Computed values

According to r²SCAN, orthorhombic SbAsF<sub>6</sub> (space group Fdd2, no. 43) has a mass per unit volume of 3.85 g/cm3, an E<sub>compound</sub> − E<sub>competing</sub> phases of 6 meV atom⁻¹ and a cohesive energy of 3.71 eV per atom. At the r2SCAN+rVV10 level, tetragonal Mg<sub>2</sub>NiH<sub>4</sub> (space group I-42m, no. 121) shows a mass per unit volume of 2.71 g/cm3, an E<sub>compound</sub> − E<sub>competing</sub> phases of 42 meV atom⁻¹ and a cohesive energy of 2.81 eV per atom. In experiments on Mg2NiH4 (C2/c), the density is 2.685 g/cm³. At the PBEsol level, ErMg3 (space group Pm-3m) (remark: 4f levels left out) shows a computed band gap of 0.00 eV. According to r²SCAN, NaLuO2 (space group R-3m) has a formation enthalpy of -3.06 eV per atom. According to r²SCAN, rhombohedral Zr<sub>2</sub>TiZn<sub>3</sub> (space group R-3m, no. 166) has a magnetic moment of 0.36 μ_B/atom. At the r2SCAN, of the electrons alone level, monoclinic PbI<sub>2</sub> (space group C2/m, no. 12) shows a refractive index (RI) of 2.501 and a Δn of 0.218. Experimentally, PbI2 (P-3m1) has a refractive index of 2.7. At the DD-r2SCANH level, Li3SiO3F (space group Cmc21) shows a minimum direct energy gap less the fundamental gap with the dielectric-dependent hybrid DD-r²SCANH of 0.19 eV. According to r²SCAN, CaAuSb (space group P63mc) has a formation enthalpy of -0.93 eV per atom.